Computed values

With hybrid DFT (HSE06), we obtain for TiTaRu4AlSi in R3m a theoretical minimum vertical gap between the valence and conduction bands of 1.20 eV, a D_calc of 10.38 g/cm^3 and an E_hull (compound itself excluded from the hull) of 29 meV atom⁻¹.